Sc₄Co₂NiZn (R-3m, rhombohedral) (+1.5% [1-100] uniaxial strain) was studied in MACE-MPA-0 (machine-learned potential), where its energy relative to the unstrained cell equals 1.282 meV/atom and its uniaxial stress, positive in tension equals 1.676 GPa. Within SevenNet-l3i5 (machine-learned potential), ordered In₀.₆Ga₀.₄Sb (I-4m2, tetragonal) ([110]–[001] shear strain: +1.5%) is found to have an energy relative to the unstrained cell of 0.399 meV/atom and a shear stress of 0.252 GPa. NbW₅Mo (Fmm2, orthorhombic) (-2% (010) biaxial strain) was studied in PET-OMat-S (machine-learned potential), where its energy relative to the unstrained cell equals 19.31 meV/atom and its mean in-plane stress, positive in tension equals -9.787 GPa. A nanosheet of SnGeS₃ (+2% equibiaxial in-plane strain) was studied in r²SCAN, where its energy relative to the unstrained cell equals 2.544 meV/atom and its mean in-plane stress, positive in tension equals 0.638 N/m.